First-principles data

When wurtzite ZnO with 8.33% Cd on the cation sublattice ((0001) film, equibiaxial strain +1%, one SQS realization, cell contents Zn<sub>44</sub>Cd<sub>4</sub>O<sub>48</sub>) is calculated with r2SCAN+rVV10 (remark: not checked against measurements), the electromechanical coupling kt² is 12.0 %.
We ran r2SCAN+rVV10 on wurtzite ZnS with 16.7% Cd on the cation sublattice (fully relaxed Zn<sub>40</sub>Cd<sub>8</sub>S<sub>48</sub> supercell, one special quasi-random structure) (remark: not checked against measurements) and found that its electromechanical coupling kt² is 0.7 %.
We ran DFT (PBEsol) on wurtzite ZnO with 25% Ca on the cation sublattice ((0001) film, equibiaxial strain +2%, one SQS realization, cell contents Zn<sub>36</sub>Ca<sub>12</sub>O<sub>48</sub>) (remark: not checked against measurements) and found that its electromechanical coupling kt² is 22.5 %.
We ran DFT (PBEsol) on (Be, Ti)-codoped w-AlN with Be on 4.17% and Ti on 4.17% of cation sites (fully relaxed Al<sub>44</sub>Be<sub>2</sub>Ti<sub>2</sub>N<sub>48</sub> supercell, one special quasi-random structure) (remark: the same calculation in r2SCAN+rVV10 missed its lab check) and found that its electromechanical coupling kt² is 8.0 %.